Calculated properties

* Ca3Au4Zn2In2 (P-3m1): r²SCAN electron occupation of the 5p subshell per indium atom 2.2, occupied In 5p band center relative to the Fermi level -2.93 eV
* SnP2O7 (P-1, #2): r2SCAN + SOC magnitude of the valence-band spin splitting 0.00 meV, valence-band spin-splitting coefficient α 0.00 eV Å, conduction-band spin splitting 0.00 meV, conduction-band spin-splitting constant α 0.00 eV Å
* V2MnSe2S2 (C2/m, #12): r2SCAN shifted to the HSE06 gap theoretical absorption onset relative to the band gap 0.39 eV, threshold energy for direct absorption of 10 per micrometer 1.58 eV, direct absorption coefficient at 589 nm 18 per μm, ideal solar cell efficiency for a 0.5 μm thick absorber with direct absorption only 21.5 %
* Na3GdBr3Cl3 (R3): r2SCAN+rVV10 shortest Gd–Cl bond length 2.67 Å, shortest Na–Cl bond length 2.80 Å, shortest Gd–Br bond length 2.84 Å
* Pd4Fe3 (C2/m, #12): r²SCAN shortest Fe–Pd bond length 2.56 Å, shortest Fe–Fe bond length 2.60 Å
* CH5BN2S (Pnma): r2SCAN+rVV10 shifted to the HSE06 gap threshold energy for direct absorption of 1 per micrometer 5.46 eV, theoretical absorption onset relative to the band gap 0.43 eV, threshold energy for direct absorption of 10 per micrometer 5.68 eV, direct absorption coefficient at 589 nm 0.00 per μm, ideal solar cell efficiency for a 0.5 μm thick absorber with direct absorption only 0.0 %
* Sn3Ca7O2 (Cmmm, #65): r²SCAN theoretical band gap Eg 0.0 eV
* LaPdPtSi2 (P4/nmm): r²SCAN La 5d PDOS at EF (states/eV/La atom) 0.67, La 4f PDOS at EF (states/eV/La atom) 0.084, Pd 4d PDOS at EF (states/eV/Pd atom) 0.34, Pt 5d PDOS at EF (states/eV/Pt atom) 0.18, Si 3p PDOS at EF (states/eV/Si atom) 0.41